DFT results

Calculations on Zr$_2$Te$_2$Se (P-3m1) with r2SCAN+rVV10 yield a worst-axis ρ$_{0λ}$ of 155 ×10⁻¹⁶ Ω m².
Calculations on ZrTi2H4 (Fd-3m) with r2SCAN meta-GGA yield a H quadrupolar asymmetry parameter η$_Q$ of 0.00, a H quadrupolar coupling magnitude of 0.020 MHz and a position of the highest-frequency peak in the hydrogen NQR spectrum of 0.015 MHz.
Calculations on MgHgZnF$_6$ (P-31c) with r2SCAN meta-GGA yield a splitting of the top two valence bands of 0.00 eV.
With r2SCAN+rVV10, we obtain for HgPuCl6 (C2/m) a magnetization M of 0.50 Bohr magnetons per atom.
Calculations on Ag$_2$GeF$_7$ (C2/c) with r2SCAN meta-GGA yield an average spin moment per Ag atom including induced moments of 0.50 Bohr magnetons.
Calculations on NaGa2Br3 (I4/mmm) with HSE06 hybrid DFT yield a calculated direct band gap of 2.38 eV and a calculated E$_g$^SOC of 2.37 eV.
Calculations on SrPtCuGe$_2$ (I-4m2) with r2SCAN meta-GGA yield an absorptive part of the interband relative permittivity at 0.5 eV of 52, an absorptive part of the interband relative permittivity at 0.75 eV of 22, an absorptive part of the interband relative permittivity at 1 eV of 15, an absorptive part of the interband relative permittivity at 1.25 eV of 10, an absorptive part of the interband relative permittivity at 1.5 eV of 7.6 and an absorptive part of the interband relative permittivity at 2 eV of 8.6.
With r2SCAN meta-GGA, we obtain for Sc$_3$RuRh$_2$Al$_3$ (P-62m) an unscreened Drude plasma energy of 3.35 eV, a lowest bare plasma energy over all polarisations of 3.10 eV, a lowest plasmon energy of 14.60 eV, a solar absorptance of an opaque sample of 44 %, a luminous transmittance of a 10 nm thick film of 23 % and a width of the energy range where the principal components of Re ε differ in sign of 0.00 eV.
Calculations on CaAl$_2$Ge$_2$ (P-3m1) with r2SCAN meta-GGA yield an average net Bader charge per Ca atom of 1.41 e, an average net Bader charge per Al atom of 1.79 e and an average net Bader charge per Ge atom of -2.50 e.
Calculations on In7AlAs8 (F-43m) with r2SCAN+rVV10 yield a CBM effective mass of 0.04 m0.
Calculations on MnRuRhZn (F-43m) with r2SCAN meta-GGA yield an electron occupation of the 3d subshell per manganese atom of 5.5, a manganese 3d band centre (filled states only, Fermi level at zero) of -2.65 eV, an electron occupation of the 4d subshell per ruthenium atom of 7.6, a ruthenium 4d band centre (filled states only, Fermi level at zero) of -2.18 eV, an electron occupation of the 4d subshell per rhodium atom of 8.5 and a rhodium 4d band centre (filled states only, Fermi level at zero) of -2.59 eV.
Calculations on ScZrSi (P4/nmm) with r2SCAN meta-GGA yield an unscreened Drude plasma energy of 3.07 eV, a lowest bare plasma energy over all polarisations of 2.02 eV, a lowest plasmon energy of 15.81 eV, a solar absorptance of an opaque sample of 47 %, a luminous transmittance of a 10 nm thick film of 20 % and a width of the energy range where the principal components of Re ε differ in sign of 0.00 eV.
With r2SCAN meta-GGA, we obtain for NaV$_2$Br$_8$ (C2/m) an average spin moment per V atom including induced moments of 1.5 Bohr magnetons.
Calculations on SrCuZnSi$_2$ (I-4m2) with r2SCAN meta-GGA yield an electron occupation of the 3d subshell per copper atom of 9.7, a copper 3d band centre (filled states only, Fermi level at zero) of -3.34 eV, an electron occupation of the 3d subshell per zinc atom of 9.9, a zinc 3d band centre (filled states only, Fermi level at zero) of -7.76 eV, an electron occupation of the 3p subshell per silicon atom of 3.7 and a silicon 3p band centre (filled states only, Fermi level at zero) of -2.99 eV.
With r2SCAN meta-GGA, we obtain for La2Cu5Zn12 (R-3m) a principal EFG component V$_{zz}$ at the La site of -0.44 ×10²¹ V/m², a La quadrupolar asymmetry parameter η$_Q$ of 0.00, a La quadrupolar coupling magnitude of 2.22 MHz and a position of the highest-frequency peak in the lanthanum NQR spectrum of 0.475 MHz.
With r2SCAN meta-GGA, we obtain for Ca$_3$Ag$_4$Si$_4$ (Immm) an optical absorption per unit volume of a small spherical particle in water between 400 and 700 nm of 24 μm²/μm³ and an optical absorption per unit volume of a small spherical particle in water between 700 and 1350 nm of 11 μm²/μm³.
Calculations on C$_{10}$H$_{10}$N$_4$O (Cc) with r2SCAN+rVV10 yield a hole effective mass along a direction 2° from [10−1] of 1.5 m0 and an effective hole mass along a direction tilted 22° from the normal to the b–c plane of 47 m0.
With r2SCAN meta-GGA, we obtain for Zr$_6$CuGa$_2$ (P-62m) an absorptive part of the interband relative permittivity at 0.5 eV of 49, an absorptive part of the interband relative permittivity at 0.75 eV of 34, an absorptive part of the interband relative permittivity at 1 eV of 19, an absorptive part of the interband relative permittivity at 1.25 eV of 19, an absorptive part of the interband relative permittivity at 1.5 eV of 27 and an absorptive part of the interband relative permittivity at 2 eV of 22.
With r2SCAN+U, we obtain for LiEuUF$_8$ (I-4) a plasma frequency ω$_p$ of 0.11 eV, a √⟨v_F²⟩ of 0.07 ×10⁵ m/s, a ρ$_0$ × λ of 320 ×10⁻¹⁶ Ω m², a smallest principal plasma frequency of 0.10 eV, a maximum plasma frequency of 0.11 eV and a best-axis ρλ of 320 ×10⁻¹⁶ Ω m².
Calculations on TbCrO4 (I4122) with r2SCAN+U yield an average spin moment per Cr atom including induced moments of 1 Bohr magnetons.
With r2SCAN+rVV10 shifted to the HSE06 gap, we obtain for FrTaSiS$_5$ (P-1) a zero-frequency electronic refractive index of 2.56, an electronic part of the relative permittivity (ε$_{el}$) of 6.55, a real refractive index (589 nm) of 3.06, a long-wavelength refractive-index anisotropy of 0.596, a birefringence (λ = 589 nm) of 1.194 and a threshold energy for direct absorption of 1 per micrometer of 1.76 eV.
With r2SCAN meta-GGA, we obtain for Tl$_2$MgO$_4$ (Imma) a splitting of the top two valence bands of 0.00 eV.
Calculations on Ba$_2$In$_{17}$ (R-3m) with r2SCAN meta-GGA yield an optical absorption per unit volume of a small spherical particle in water between 400 and 700 nm of 6.7 μm²/μm³ and an optical absorption per unit volume of a small spherical particle in water between 700 and 1350 nm of 1.8 μm²/μm³.
With r2SCAN+U, we obtain for NaU(SO4)2·H2O (P3221) an average Bader volume of Na of 8.9 Å³, an average Bader volume of U of 18.4 Å³, an average Bader volume of H of 2.2 Å³, an average Bader volume of S of 3.5 Å³ and an average Bader volume of O of 15.9 Å³.